- ClInLa<sub>2</sub>S<sub>4</sub> (Pbam): HSE06 hybrid DFT computed least direct gap 2.21 eV
- NiSe2I2Br4 (P-1): r2SCAN+rVV10 magnetic moment 0.00 μB/atom
- Li2Co3MnO6 (C2/m): r2SCAN+U magnetic moment 1.00 μB/atom
- I<sub>6</sub>MnRu (P312): r2SCAN+U+rVV10 largest atomic moment 4.49 μB, magnetisation 0.13 T, size of the spin polarisation at Fermi level 100 %, lead of parallel spins over the best other order -61.9 meV per magnetic atom
- ClF<sub>4</sub>Pb<sub>2</sub>Rb (P4/mmm): HSEsol formation energy -2.29 eV/atom
- CoCuF<sub>6</sub>Mn (P1): r2SCAN+U density 4.37 g/cm³, energy above competing phases 35 meV/atom
- HfRb<sub>2</sub>Se<sub>3</sub> (Cmcm), NM calculation: DFT (PBE) computed band gap 1.53 eV
- half-Heusler LiZnAs (F-43m): r2SCAN meta-GGA formation energy -0.53 eV/atom